oxygen vacancy (V_O) close to the interface between amorphous Al₂O₃ and amorphous InGa₃Zn₂O₈, 3.9 Å from interface 2 in a-InGa₃Zn₂O₈, coordinated by 2 Ga and 1 Zn / r²SCAN (remark: one site in one model; the glass itself may hold the carrier; a lower structure may be missing; the same calculation in HSE06 missed its lab check) / transition level above valence band of amorphous InGa3Zn2O8 (+2/0) 1.63 eV